Computed values

We ran MS0 on ordered CaMgSi0.5Ge0.5 in No. 74 (remark: doubtful: it includes the strain energy of another functional's geometry) and found that its alloy formation enthalpy from the P4/nmm parent compounds CaMgGe and CaMgSi is 0.671 meV/atom.
We ran MS0 on ordered CaMgSi0.25Ge0.75 in No. 107 (remark: doubtful: it includes the strain energy of another functional's geometry) and found that its alloy formation enthalpy from the P4/nmm parent compounds CaMgGe and CaMgSi is 0.508 meV/atom.